With MACE-MPA-0 (machine-learned potential), we obtain for AlGa5N6 (P31m, trigonal) a formation energy per atom of -0.69 eV atom⁻¹. Calculations on GeNi2SiSr2 (Pmm2, orthorhombic) with PBE (remark: doubtful: it includes the strain energy of another functional's geometry) yield a formation energy per atom of -0.40 eV atom⁻¹. Calculations on Ge2LuO7Y (C2, monoclinic) with r2SCAN yield a formation energy per atom of -2.86 eV atom⁻¹. Calculations on HfSn2GeO8 (P2/m) with PW91 (remark: doubtful: it includes the strain energy of another functional's geometry) yield a formation energy per atom of -2.09 eV atom⁻¹. With PBE, we obtain for ScNb (P-6m2) a formation energy per atom of 0.20 eV atom⁻¹. In the lab, SnO2 (P42/mnm) shows a formation enthalpy of -580.7 kJ/mol, or -2.006 eV/atom (tetragonal, 298 K). With r2SCAN, we obtain for rutile SnO2 (P42/mnm) (remark: doubtful: it includes the strain energy of another functional's geometry) a formation energy per atom of -1.95 eV atom⁻¹. With SevenNet-l3i5 (machine-learned potential), we obtain for Al2Co (P-3m1, trigonal) a formation energy per atom of -0.22 eV atom⁻¹. With PBE, we obtain for HfO4Zr (P21/c, monoclinic) a formation energy per atom of -3.48 eV atom⁻¹.